DFT results

Compound  System  Method  Remark  ⟨d(C–Mo)⟩ for bonds to the surface [Å]  ⟨d(N–Mo)⟩ for bonds to the surface [Å]  Mean Bader charge of the largest adsorbed fragment of a molecule [e]  Δμz of the cell relative to the uninhibited surface, with z along the outward normal and positive meaning positive end outward [e Å]
bare Mo(110)  full inhibitor layer of trimethylamine (bound by NMe3 → C3H8N* + ½ H2), 1.54 nm² cell, 3.3 molecules per nm²  r2SCAN+rVV10  its electronic state is in doubt  2.38  2.33  -0.58  2.05